Computed values

Task: estimate the HISS result for BaScCu<sub>2</sub>Si<sub>2</sub> (P-3m1, trigonal).
Answer: N(E) within ~0.2 eV of E<sub>F</sub> 0.289 states/eV per atom

Task: estimate the r2SCAN+rVV10 result for TaRuP (F-43m, cubic) (on the lattice of TaRuAs).
Answer: calculated band gap 0.86 eV